Computed values

missing O atom with F added, near the boundary of amorphous HfO2 on amorphous Al2O3, 0.1 Å into the amorphous Al2O3 from interface 1 by HSE06 hybrid DFT (remark: one site in one model; shallow levels aren't counted) => q for E_VBM ≤ E_F ≤ E_CBM in a-HfO2 1 e
missing O atom with F added, near the boundary of amorphous HfO2 on amorphous SiO2, 1.2 Å into the amorphous HfO2 from interface 1 by HISS (remark: one site in one model; shallow levels aren't counted; includes a wider rearrangement of the stack) => q for E_VBM ≤ E_F ≤ E_CBM in a-HfO2 1 e